First-principles data

1. aqueous SiF3-C6H5, before any attack on the bond shown by the dash: B3LYP-D4/C-PCM Si–C(leaving group) distance 1.817 Å
2. a single Mn adatom at a B step (with a triangular microfacet) of Pt(111): transition-state theory on r2SCAN+rVV10 with PBEsol's prefactor (remark: this method missed its lab check on barriers; the slab's magnetism may be an artefact; only a scale, as the barrier is under 3 kT) single-path rate of terrace migration by hopping at 400 °C 1.4e+11 s⁻¹